Computed values

## gallium nitride, In_Ga–Cd_Ga pair, charge +1, spin 1, about C1 symmetry, nucleus: Ga with 4 N at 1.93 to 1.95 Å, 5.19 Å from the atom with the most spin
r2SCAN on HSE06 geometries results
remark: the isotropic part lacks core polarization; in a test radical the isotropic part was over 25% off the all-electron value
gallium-69 contact hyperfine constant: -35.5 MHz
Ga-69 dipolar hyperfine constant A_dip (A∥ = A_iso + 2A_dip): 0.80 MHz